Cr3 N6 Nb2 W1 (Cmmm), fixed Ti3Nb2WN6 cell by DFT (PBE) => DOS within ~0.4 eV of E_F 0.524 states/eV per atom, spin polarisation of the electronic states near the Fermi level 3.11 %, maximum spin magnetic moment on a single atom 2.513 μ_B
Bi2 Pt8 Te1 (P4/mmm) by DFT (PBE) => DOS within ~0.4 eV of E_F 0.423 states/eV per atom